Crystal & Space group & Case & Functional & Ionisation energy [eV] \\
\hline
bismuth oxytelluride & No. 139 & (112) facet & r2SCAN meta-GGA & 4.7 \\
Bi1 O6 Pb1 Y1 Zr1 & No. 2 & (010) facet & r2SCAN+rVV10 & 5.0 \\
zirconium(II) bromide & No. 166 & (0001) facet & r2SCAN+rVV10 & 3.9 \\
CdIn2SiTe4 & I-42m & (110) surface & r2SCAN meta-GGA & 4.4 \\
Ba1 Mg1 Mn2 O6 & No. 162 & (0001) facet & r2SCAN meta-GGA & 2.6 \\
sodium yttrium bromide & No. 14 & (001) facet & r2SCAN meta-GGA & 7.0 \\
Bi1 Lu3 Mo2 O12 & No. 13 & (100) facet & r2SCAN+U & 6.6 \\
Br3 Cl11 Cs2 W6 & No. 159 & (10-10) facet & r2SCAN meta-GGA & 5.6 \\
As2 Ca1 Ge1 & No. 122 & (110) facet & r2SCAN meta-GGA & 4.2 \\
ordered PbAs0.25P0.75 & No. 2 & (001) facet & r2SCAN+rVV10 & 4.3 \\
Ba1 Bi1 Mg2 Sb1 & No. 62 & (102) facet & r2SCAN meta-GGA & 2.7 \\
Ge5 P6 & No. 11 & (100) facet & r2SCAN meta-GGA & 5.3 \\
Au1 Ga1 Te2 & No. 122 & (110) facet & r2SCAN meta-GGA & 5.0 \\
Al2 B2 O12 Zr3 & No. 148 & (0001) facet & r2SCAN meta-GGA & 7.4 \\
InSiSe3 & P-31m & (0001) surface & r2SCAN+rVV10 & 6.2 \\
Al2 N4 W1 & No. 148 & (10-10) facet & r2SCAN meta-GGA & 6.0 \\
Ac1 Al1 O3 & No. 221 & (211) facet & r2SCAN meta-GGA & 6.2 \\
HfO2 & C2/m & (100) surface & r2SCAN meta-GGA & 8.0 \\
B2 O6 Sc1 Ti1 & No. 2 & (121) facet & r2SCAN meta-GGA & 4.3 \\
molybdenum dioxydifluoride & No. 63 & (001) facet & r2SCAN meta-GGA & 9.3 \\
Al2 Bi1 S4 & No. 126 & (100) facet & r2SCAN+rVV10 & 6.6 \\
LaCuO3 & C2/c & (201) surface & r2SCAN+U & 5.0 \\
La2 N4 S1 Si2 & No. 4 & (001) facet & DFT (PBEsol) & 6.1 \\
TlBiTe2 & R-3m & (0001) surface & r2SCAN+rVV10 & 4.3 \\